First-principles data

## LiAg3C2O6 (space group No. 1)
PBEsol results
remark: doubtful: the cell and its end members may not have kept one structure
E_mix (ref. Ag2CO3 and Li2CO3, both P21/m): 18.70 meV per atom